compound; symmetry; system; method; remark; result
H interstitial in amorphous Sn-Zn-O (Sn:Zn = 1:2); -; 154-atom supercell, sample 4; HISS; "a learned potential made the glass; not checked against measurements"; "Ec − E(+1/-1) between the ground-state sites of the two charge states (q = -1: hydride only) -0.54 eV; +1/-1 transition level depth below the conduction band edge, from the global-minimum site of each charge state -0.26 eV"
Ta₃N₅; No. 63; silver interstitial; r2SCAN with HSE06 band edges; "a lower state may be missing; such peaks were too low in GaN"; vertical emission energy for radiative electron capture by the +3 state 1.52 eV